First-principles data

r²SCAN, harmonic predicts that WB in P-6m2 has a r2SCAN frequency of the lowest optical mode at Γ (negative values denote imaginary frequencies) of 406 cm-1, a highest Γ-point phonon frequency without LO-TO splitting (r2SCAN) of 609 cm-1, a lowest wavenumber of the cell-doubling phonons calculated with r2SCAN (negative if imaginary) of 100 cm-1, a r2SCAN imaginary soft-mode frequency (most negative value, 0 if none) of -31 cm-1 and a highest phonon frequency calculated with r2SCAN of 710 cm-1.

r2SCAN predicts that NbTi₃N₄ in P6₃/mmc has a crystal density of 6.21 g/cm^3, a cohesion energy of 6.73 eV per atom and a N(E_F) of 0.493 per eV per atom.

r²SCAN+U predicts that Cr₃LaO₆ in Cmcm has an average volume per atom of 13 Å^3/atom.

r2SCAN predicts that CoMn₂B in Pnma has a bulk modulus B of 126 GPa.

r2SCAN predicts that TcNb₉Hf₂ in Pmm2 has a crystal density of 9.79 g/cm^3, a ΔE vs. competing phases of 30 meV atom⁻¹, a cohesion energy of 6.47 eV per atom and a N(E_F) of 1.20 per eV per atom.

r2SCAN predicts that BaSeO₃ in R3m has a r2SCAN high-frequency relative permittivity of 3.64.

r2SCAN gives GaInNa₂Ge₄ in Cc a bulk modulus B of 51 GPa.

HSE06 predicts that Cr₂S₃ in R3̄c (temperature: 300) has a 4-phonon scattering normalised by total scattering for heat-transporting modes at 300 K (phonon Boltzmann equation, HSE06 hybrid DFT) of 3.3 % and a phonon mean-free-path at a normalised accumulated thermal conductivity of 0.5 at 300 K (Peierls–Boltzmann equation, HSE06) of 83.4 nm.

r2SCAN predicts that Co₂NiCaO₆ in Pnma has a ΔH_f of -1.6 eV per atom.

r2SCAN gives Po2Te in P4/mmm an RMS Fermi velocity v_F,rms of 15.80 10⁵ m/s, an ω_p (E ∥ a) of 10.54 eV, an intraband plasma frequency for b-axis polarisation of 10.54 eV and an unscreened plasma frequency along c of 9.53 eV.

phonons alone in PBEsol, at 300 K gives Zn₃HgPt₄ in P4/mmm an electron λ_mfp(300 K) of 31.1 nm.

Ziman's formula (on r²SCAN's electron-phonon coupling, with PBEsol's spin-orbit correction) gives TcWSiP in Pmm2 (spin-orbit: if heavy) a (1/ρ)(dρ/dT) of the phonon-limited resistivity at 300 K in r2SCAN with any SOC correction of 0.385 % per K.